| Formula | Case | Theory | Remark | Result |
|---|---|---|---|---|
| aminated (001) surface of monoclinic HfO2 with 3.8 bridging NH2 and 3.8 bridging OH groups per nm² | F atom (bonded to Mo; accepting an H bond from N, accepting an H bond from O; one of 4 alike) of intact adsorbed MoF6, surface concentration Γ = 0.95 nm⁻² | r2SCAN ΔSCF on r2SCAN+rVV10 geometries | its lab check passed, but had no case like this; the surface is metastable, as it has a lower form; at best metastable, as a reacted form is lower | F 1s core-level binding energy (CLBE, from the surface's pre-adsorption vacuum level, aligned to one measured peak) 689.51 eV |
| adsorbate-free Pd (111) facet | F atom (bonded to 3 Pd of the surface) of reacted NF3 (split into F2N (on Pd) and F (on Pd)), surface concentration Γ = 0.95 nm⁻² | RPBE ΔSCF on r2SCAN+rVV10 geometries | its lab check passed, but had no case like this; other products may be lower | EB(F 1s) (EF = 0, calibrated to one experimental line) 682.06 eV |
| adsorbate-free Al (111) facet | F atom (bonded to Mo, and to Al of the surface; one of 3 alike) of intact adsorbed MoF6, surface concentration Γ = 0.91 nm⁻² | RPBE ΔSCF on r2SCAN+rVV10 geometries | its lab check passed, but had no case like this; at best metastable, as a reacted form is lower | EB(F 1s) (EF = 0, calibrated to one experimental line) 685.19 eV |
| bare Si0.5Ge0.5(100) in the p(2×2) buckled-dimer reconstruction | F atom (in F5W; bonded to W; F-W 1.86 Å) of reacted WF6 (split into F5W (on Ge and Si) and F (on Si)), surface concentration Γ = 0.82 nm⁻² | HSE06 ΔSCF on r2SCAN+rVV10 geometries | its lab check passed, but had no case like this; one random arrangement of the alloy; other products may be lower; less sure, as electrons probably drifted into a level that the hole pulls down | F 1s core-level binding energy (CLBE, from the surface's pre-adsorption vacuum level, aligned to one measured peak) 689.44 eV |
| pristine monoclinic ZrO2(-111) | F atom (bonded to W, and to Zr of the surface; one of 3 alike) of intact adsorbed WF6, surface concentration Γ = 0.75 nm⁻² | PBEsol ΔSCF on r2SCAN+rVV10 geometries | its lab check passed, but had no case like this; at best metastable, as a reacted form is lower | F 1s core-level binding energy (CLBE, from the surface's pre-adsorption vacuum level, aligned to one measured peak) 690.86 eV |
| SiO2(101) (α-cristobalite, OSiMe3: 2.4 nm⁻², OH: 2.4 nm⁻²) | F atom (in F3S; bonded to S; F-S 1.59 Å) of reacted SF4 (split into CH3F3S (with CH3 from the slab, with no bond to the surface) and F (on Si)), surface concentration Γ = 0.61 nm⁻² | r2SCAN ΔSCF on r2SCAN+rVV10 geometries | its lab check passed, but had no case like this; one of several forms of this termination; other products may be lower | F 1s core-level binding energy (CLBE, from the surface's pre-adsorption vacuum level, aligned to one measured peak) 692.40 eV |
| Si(100)-(2×1), with one NH2 and one H on each dimer, and every NH2 on the same side of the row | F atom (in F4S, which has no bond to the surface; bonded to S; one of 2 alike) of reacted SF6 (split into F4S (with no bond to the surface) and 2 × F (on Si)), coverage 0.85 per nm² | HSE06 ΔSCF on r2SCAN+rVV10 geometries | its lab check passed, but had no case like this; other products may be lower; less sure, as electrons probably drifted into a level that the hole pulls down | F 1s core-level binding energy (CLBE, from the surface's pre-adsorption vacuum level, aligned to one measured peak) 692.47 eV |
| AlN(10-10) (clean surface) | F atom (in C4F3; bonded to C; F-C 1.30 Å) of reacted hexafluorobutadiene (split into 3 × F (on Al) and C4F3 (on Al and N)), surface concentration Γ = 1.08 nm⁻² | r2SCAN ΔSCF on r2SCAN+rVV10 geometries | its lab check passed, but had no case like this; other products may be lower | F 1s core-level binding energy (CLBE, from the surface's pre-adsorption vacuum level, aligned to one measured peak) 691.96 eV |
| Ru(0001) surface with a 1/4 ML p(2×2) oxygen adlayer in hcp hollow sites | F atom (bonded to C) of intact adsorbed CF2, surface concentration Γ = 0.99 nm⁻² | RPBE ΔSCF on r2SCAN+rVV10 geometries | its lab check passed, but had no case like this; at best metastable, as a reacted form is lower | EB(F 1s) (EF = 0, calibrated to one experimental line) 685.89 eV |
| clean (100) facet of the cubic polymorph of TaN (distorted structure) | F atom (bonded to C; one of 3 alike) of intact adsorbed CF3COOH, surface concentration Γ = 0.65 nm⁻² | r2SCAN ΔSCF on r2SCAN+rVV10 geometries | its lab check passed, but had no case like this; the thin slab distorts; the surface is metastable, as it has a lower form; the slab is probably too thin, so it may be 0.4 eV off | EB(F 1s) (EF = 0, calibrated to one experimental line) 688.14 eV |
| H/4H-SiC(0001) (1 ML, atop Si) | F atom (in HF, which has no bond to the surface; bonded to H; donating an H bond to F) of reacted F2 (split into F (on Si) and HF (with H from the slab, with no bond to the surface)), surface concentration Γ = 1.02 nm⁻² | r2SCAN ΔSCF on r2SCAN+rVV10 geometries | other products may be lower | F 1s core-level binding energy (CLBE, from the surface's pre-adsorption vacuum level, aligned to one measured peak) 691.52 eV |
| GaN(10-10) (clean surface) | F atom (bonded to C; F-C 1.37 Å; one of 4 alike) of intact adsorbed hexafluorobutadiene, surface concentration Γ = 1.01 nm⁻² | HSE06 ΔSCF on r2SCAN+rVV10 geometries | its lab check passed, but had no case like this | F 1s core-level binding energy (CLBE, from the surface's pre-adsorption vacuum level, aligned to one measured peak) 691.09 eV |